formula  space group  method  onset of strong absorption (10 per μm) [eV]  reflectance at 589 nm [%]  refractive index at 589 nm  extinction coefficient at 589 nm  refractive index at 193 nm  extinction coefficient at 193 nm
Bi1 O3 Sc1  P-1  r²SCAN  3.383  17.59  2.445  0.000  2.342  1.586
La2SSe2  Cmcm  HSE06  2.860  25.51  3.041  0.016  2.187  2.232
Cu2 Ga2 S1 Te3  C2  GGA-PBEsol  1.396  36.15  3.419  1.376  1.556  2.255
B1 C4 Cu1 N4  P-43m  evGW0@PBEsol  5.795  6.877  1.711  0.000  2.339  1.136
Au2 Ge1 O3  Cc  evGW0@PBEsol  3.748  16.64  2.377  0.040  1.945  1.201
Cd1 Hg5 Mg4 S2 Se8  Pm  HSE06  2.331  22.41  2.728  0.405  2.488  1.454
In4HfSn2O12  P1  r²SCAN  3.995  12.89  2.121  0.000  2.230  0.673
Cu2HfSe2S  P21/m  B1WC  2.357  31.56  3.525  0.355  2.125  1.457